First-principles data

[HSE06 on r²SCAN geometries] F-43m InAs containing 5.6×10²⁰ cm⁻³ of Si_As defects (3.12% of As sites), without spin-orbit coupling, r2SCAN+rVV10 cell size and shape kept as before doping, periodically spaced neutral dopants (remark: this method missed its lab check): calculated change in the gap between the host-like VBM and CBM on doping = -0.013 eV